Task: estimate the r²SCAN+rVV10 result for the etch step (*Si)SiF3 + F(g) → *Si• + SiF4(g) (F• breaking the last Si-Si back bond; once the site has reacted with 2 F2) on Si0.5Ge0.5(100)(2×1) with one F per dimer atom (at a site where one Si atom starts bonded to F at 1.56, F at 1.58, F at 1.59, Si at 2.34 Å, 1.22 nm² cell) (remark: not checked against measurements; one random arrangement of the alloy).
Answer: ΔE (separated reactants → separated products) -4.20 eV

Task: estimate the r²SCAN+rVV10 result for the ligand transfer O* + COF2 → O-COF* + F*, which hands F to a top Y atom (originally bonded to 5 O) on bare bixbyite Y2O3(111) (1.94 nm² cell) (remark: not checked against measurements; a halogen has also taken the site of a surface O; the ligand ends on another atom).
Answer: ΔE_rxn (separated reactants → product, most favourable site found) -4.30 eV

Q: What does rev-vdW-DF2 give for the reaction Al(CH2CHCH2)(C2H5)* → Al(C2H5)* + CH2CHCH2* on Al-terminated NiAl(100) (remark: this method puts whole depositions too far uphill)?
A: The ΔE_rxn (species adsorbed separately) is -0.74 eV.

Q: What does HSE06-D3(BJ)//r²SCAN+rVV10 give for the reaction O-H* + O-In(OH)2* → (O)2In(OH)* + H2O (condensation; following O-H* + InMe3 → O-InMe2* + CH4 and then O-InMe2* + H2O → O-InMe(OH)* + CH4 and then O-InMe(OH)* + H2O → O-In(OH)2* + CH4; the grafted In is bonded to one O and one OH of the surface) on hydroxylated cubic bixbyite In2O3(111) with 3.4 bridging OH groups per nm² (1.78 nm² cell) (remark: not checked against measurements)?
A: The reaction energy to separated products at the most favorable site found is 1.47 eV.

Q: What does optB88-vdW//rev-vdW-DF2 give for the Ir(CH2CHCH2)2 + O → Ir(CH2CHCH2)(CH2CHCH) + OH reaction with all species adsorbed on Ir(100) (remark: this method puts whole depositions too far uphill)?
A: The ΔE_rxn (species adsorbed separately) is -0.39 eV.

Q: What does rev-vdW-DF2//r²SCAN+rVV10 give for the etch step (*Ge)3GeBr + Br2(g) → (*Ge)2GeBr2 + *GeBr (Br2 breaking the Ge-Ge back bond) on Ge(111), with one H on each top Ge atom (1.25 nm² cell) (remark: not checked against measurements; a ligand bridges two atoms, which the equation doesn't show; other bonds change too)?
A: The energy of reaction, separated reactants to product is 0.09 eV.

Q: What does optB88-vdW//rev-vdW-DF2 give for the reaction of adsorbed Si3H8 with adsorbed Br to form adsorbed SiH3SiH2SiH2 and HBr on the Si-terminated (210) surface of HfSi (lattice constants b < c < a) (remark: not checked against measurements; an adsorbate has partly split)?
A: The ΔE_rxn (species adsorbed separately) is 1.23 eV.

Task: estimate the r²SCAN+rVV10//rev-vdW-DF2 result for the reaction Ni(Cp)* → Ni* + (Cp)* on Ni/Si-terminated NiSi(010) (axes b < a < c) (remark: this method puts whole depositions too far uphill).
Answer: ΔE_rxn (species adsorbed separately) -0.34 eV